DFT results

r2SCAN with HSE06's shift gives amorphous Sn57In20Ga14Zn9 oxide (remark: a learned potential made the glass) a refractive index at 633 nm of 2.068.
r2SCAN with HSE06's shift predicts that amorphous (ZnO)0.48(SiO2)0.351(In2O3)0.17 (remark: a learned potential made the glass) has a refractive index at 633 nm of 1.842.
r2SCAN with HSE06's shift gives amorphous (In2O3)0.471(MgO)0.324(SnO2)0.206 (remark: a learned potential made the glass) a refractive index at 633 nm of 2.042.
r2SCAN with HSE06's shift gives amorphous C47Si46H7 (ρ = 2.418 g/cm³) (remark: a learned potential made the glass; this method failed a lab check: refractive index) a refractive index at 633 nm of 2.692.
r2SCAN with HSE06's shift gives amorphous (In2O3)0.385(HfO2)0.462(Ga2O3)0.154 (remark: a learned potential made the glass) a refractive index at 633 nm of 2.037.
r2SCAN with HSE06's shift predicts that amorphous (SnO2)0.512(Ga2O3)0.19(ZnO)0.214(GeO2)0.083 (remark: a learned potential made the glass) has a refractive index at 633 nm of 2.006.
r2SCAN with HSE06's shift predicts that amorphous (In2O3)0.295(Ga2O3)0.256(ZnO)0.45 (remark: a learned potential made the glass) has a refractive index at 633 nm of 2.042.
r2SCAN with HSE06's shift gives amorphous (In2O3)0.342(ZnO)0.658 (remark: a learned potential made the glass) a refractive index at 633 nm of 2.165.
r2SCAN with HSE06's shift gives amorphous (Ga2O3)0.394(ZnO)0.425(In2O3)0.181 (remark: a learned potential made the glass) a refractive index at 633 nm of 1.985.
r2SCAN with HSE06's shift gives amorphous (In2O3)0.416(Al2O3)0.354(ZnO)0.23 (remark: a learned potential made the glass) a refractive index at 633 nm of 1.917.
r2SCAN with HSE06's shift predicts that amorphous Ga52Zn48 oxide (remark: a learned potential made the glass) has a refractive index at 633 nm of 1.926.
r2SCAN with HSE06's shift gives amorphous (In2O3)0.323(Ga2O3)0.252(ZnO)0.425 (remark: a learned potential made the glass) a refractive index at 633 nm of 2.031.
r2SCAN with HSE06's shift gives amorphous Al0.55Si0.3La0.15O1.081N0.38 (remark: a learned potential made the glass) a refractive index at 633 nm of 1.819.
r2SCAN with HSE06's shift gives amorphous Si35N33H21C11 (ρ = 2.278 g/cm³) (remark: a learned potential made the glass; this method failed a lab check: refractive index) a refractive index at 633 nm of 2.067.
r2SCAN with HSE06's shift predicts that melt-quenched amorphous gallium germanium oxide (Ge/(Ga+Ge) = 0.25) (remark: a learned potential made the glass) has a refractive index at 633 nm of 1.857.
r2SCAN with HSE06's shift predicts that amorphous (SnO2)0.562(SiO2)0.312(In2O3)0.042(MgO)0.083 (remark: a learned potential made the glass) has a refractive index at 633 nm of 1.864.